Calculated properties

tetragonal Mg₂ZrCu₄Ge [P4/mmm]
functional: HSE06 hybrid DFT
electronic DOS in a window of about ±0.2 eV centered on the Fermi energy: 0.301 states/eV per atom